Calculated properties

interstitial C at the Σ7 (321)[-111] symmetric tilt grain boundary in bcc W, 60-site bicrystal (narrowest width 5.5 Å, GBs 13 Å apart) with one C per 0.38 nm² of GB, stretched normal to the GB plane at 0 K with the lateral cell vectors frozen by RPBE (remark: not checked against measurements; a rearranged structure's, as it gave way in part first, so it may depend much on the loading steps; usually a few % past an instability) => theoretical strength σth (maximum normal stress in tension) 26.8 GPa
rhombohedral GeTe (space group R3m), polar rhombohedral structure, [10-1-1] uniaxial tension, remaining stresses fully relaxed by HSE06 on r2SCAN geometries (remark: the same calculation in r2SCAN missed its lab check; a rough estimate, from a coarse k-mesh; the functionals may not fail in the same way) => estimated ideal tensile strength σ_ideal at the r2SCAN peak-stress strain 1.88 GPa
RuSi (space group Pm-3m), under a constant hydrostatic pressure of 4 GPa, in tension along [100], other stresses relaxed, stress and strain counted from the hydrostatic state by r2SCAN (remark: not checked against measurements; in r2SCAN an instability sets in before the peak) => ideal tensile strength σ_ideal at the first Cauchy stress maximum 31.0 GPa, critical engineering strain εc at peak tensile stress 10.9 %
tetragonal TiO2 (space group P4_2/mnm), rutile-type structure, uniaxial tension along [100], other stresses relaxed by HSE06 on r2SCAN geometries (remark: the same calculation in r2SCAN missed its lab check; in r2SCAN an instability sets in before the peak) => estimated ideal tensile strength σ_ideal at the r2SCAN peak-stress strain 33.2 GPa
cubic ZnS (space group F-43m), under [100] uniaxial tensile stress by RPBE (remark: the same calculation in r2SCAN missed its lab check; in r2SCAN an instability sets in before the peak) => ideal tensile strength σ_ideal at the first Cauchy stress maximum 25.0 GPa
monoclinic ZrO2 (space group P2_1/c), monoclinic baddeleyite phase, a < b < c, β = 99°, [100] tension, all other stress components relaxed by HSE06 on r2SCAN geometries (remark: the same calculation in r2SCAN missed its lab check; the functionals may not fail in the same way) => estimated ideal tensile strength σ_ideal at the r2SCAN peak-stress strain 26.5 GPa
cubic CdSe (space group F-43m), under [110] uniaxial tensile stress by r2SCAN (remark: this method missed its lab check) => ideal tensile strength σ_ideal at the first Cauchy stress maximum 5.09 GPa, normalised ideal strength σid/E 0.117
Ru (space group P6_3/mmc), ordered alloy with Al substituting for 1 of 16 Ru atoms, charge-neutral Ru15Al cell with P-6m2 symmetry, under [0001] uniaxial tensile stress, remaining stresses zero by RPBE (remark: not checked against measurements; earlier instabilities weren't tested; the pure host has one before its peak) => ideal tensile strength σ_ideal at the first Cauchy stress maximum 30.1 GPa, critical engineering strain εc at peak tensile stress 12.5 %, solute-induced relative change in the host's ideal strength in tension -24.4 %
tetragonal VAl3 (space group I4/mmm), D0₂₂, uniaxial tension along [001], other stresses relaxed by PBEsol (remark: the same calculation in r2SCAN missed its lab check; in r2SCAN an instability sets in before the peak) => ideal tensile strength σ_ideal at the first Cauchy stress maximum 31.0 GPa
Sn (space group I41/amd), white-tin-type structure, in tension along [100], other stresses relaxed by PBEsol (remark: the same calculation in r2SCAN missed its lab check; so low a stress is rough, and there may be a later peak; the functionals may not fail in the same way; the crystal gives way abruptly) => ideal tensile strength σ_ideal at the first Cauchy stress maximum 0.53 GPa
cubic NbC (space group Fm-3m), under [111] uniaxial tensile stress by r2SCAN (remark: this method missed its lab check; in r2SCAN an instability sets in before the peak) => ideal tensile strength σ_ideal at the first Cauchy stress maximum 80.8 GPa, normalised ideal strength σid/E 0.178
interstitially dissolved O at the Σ5 (210)[001] symmetric tilt GB of fcc Cu, 30-site bicrystal (narrowest width 3.6 Å, GBs 12 Å apart) with one O per 0.14 nm² of GB, stretched normal to the GB plane at 0 K with the lateral cell vectors frozen by PBEsol (remark: not checked against measurements; less sure, as a step didn't converge; a rearranged structure's, as it gave way in part first, so it may depend much on the loading steps; usually a few % past an instability) => theoretical strength σth (maximum normal stress in tension) 15.5 GPa
cubic In2O3 (space group Ia-3), bixbyite-type, [110] tensile loading, all other stress components relaxed by RPBE (remark: the same calculation in r2SCAN missed its lab check; earlier instabilities weren't tested) => ideal tensile strength σ_ideal at the first Cauchy stress maximum 11.7 GPa
hexagonal CdS (space group P6_3mc), wurtzite phase, under uniaxial tensile stress in the [2-1-10] direction by PBEsol (remark: the same calculation in r2SCAN missed its lab check) => ideal tensile strength σ_ideal at the first Cauchy stress maximum 6.35 GPa
a perfect crystal of C11b MoSi2, pulled normal to (112) at 0 K with the lateral lattice held and no shear, in its smallest cell, which allows no slip by r2SCAN (remark: not checked against measurements) => theoretical strength σth (maximum normal stress in tension) 36.9 GPa
cubic RhSi (space group P2_13), B20 structure, uniaxial tension along [111] by PBEsol (remark: the same calculation in r2SCAN missed its lab check) => ideal tensile strength σ_ideal at the first Cauchy stress maximum 20.8 GPa